FeCo2Ni2 in R3m, (11-20) surface plane, thickness t = 4.9 Å by LDA => DOS near E_F (about ±0.2 eV) 1.420 states/eV per atom, spin polarisation in the vicinity of the Fermi level -70.56 %, highest spin moment of any atom 3.067 μB
Ba2NiGe in R3m, (11-20) surface plane, thickness t = 8.5 Å by r2SCAN => DOS near E_F (about ±0.2 eV) 1.008 states/eV per atom
ZrIrAs in Imm2, (100) surface plane, thickness t = 6.2 Å by vdW-DF-cx => DOS near E_F (about ±0.2 eV) 0.451 states/eV per atom
tin arsenide (SnAs) in P63/mmc, (10-10) surface plane, thickness t = 10.3 Å by r2SCAN (remark: doubtful) => DOS near E_F (about ±0.2 eV) 0.399 states/eV per atom
MoCu4 in I4/mmm by SG4 => DOS near E_F (about ±0.2 eV) 0.419 states/eV per atom
TaAuAg in P4/nmm by r2SCAN => DOS near E_F (about ±0.2 eV) 0.339 states/eV per atom
NiAl4 in I4/mmm by optB86b-vdW => DOS near E_F (about ±0.2 eV) 0.334 states/eV per atom
YScPt2 in Fm-3m by LDA => DOS near E_F (about ±0.2 eV) 0.635 states/eV per atom, Fermi-surface average of v_F 6.525 10⁵ m/s
uranium arsenide (UAs) in Fm-3m by HISS => DOS near E_F (about ±0.2 eV) 0.430 states/eV per atom, spin polarisation in the vicinity of the Fermi level 64.28 %, highest spin moment of any atom 2.499 μB; vs measured: ordered moment 2.2 μB (NaCl type, for U, type IA phase, below 63 K)
In5P2Sb3 in Immm, (010) surface, 8.7 Å film by PBEsol => DOS near E_F (about ±0.2 eV) 0.599 states/eV per atom
Ta2WGe3Si3 in C2 by optB88-vdW => DOS near E_F (about ±0.2 eV) 0.259 states/eV per atom
HfCo2Ga5 in I4/mmm, (100) surface, 5.9 Å film by PBEsol => DOS near E_F (about ±0.2 eV) 0.824 states/eV per atom, highest spin moment of any atom 0.494 μB